Computed values

| Formula | Space group | Method | Density of states at the Fermi level with spin-orbit coupling [per eV per atom] | Atomisation energy per atom including spin-orbit effects [eV/atom] |
|---|---|---|---|---|
| hexagonal hafnium zinc aluminum carbide Hf4ZnAlC2 | #187 | r²SCAN | 0.42 | 6.24 |